With HSE06+D3(BJ), we obtain for V₂Se (P4/nmm, No. 129) (+2.4% uniaxial strain along [001], other dimensions held) a N(E) within ~0.2 eV of EF of 0.471 states/eV per atom.

Calculations on NiZr₂HfSi₄ (Pm, No. 6) (-1.5% biaxial strain in the (010) plane) with MS2 yield a N(E) within ~0.2 eV of EF of 0.486 states/eV per atom.

With PBEsol+SOC, we obtain for CoZr₂As₂ (P6₃/mmc, No. 194) a N(E) within ~0.2 eV of EF of 0.551 states/eV per atom, a maximum local spin moment of 0.482 μB and a maximum absolute site-resolved orbital moment m_orb of 0.012 μB.

With AM05, we obtain for IrFe₃N (Pm3̄m, No. 221) a N(E) within ~0.2 eV of EF of 1.109 states/eV per atom, a spin polarisation near the Fermi level of -9.36 % and a maximum local spin moment of 1.891 μB.